Ni₂Ru₂CoRh in Cm, #8 was studied in r2SCAN+rVV10 (remark: doubtful: it includes the strain energy of another functional's geometry), where its energy of mixing from RhCo3Ni2 and RhRu3Ni2 in the Amm2 structure equals 32.95 meV/atom.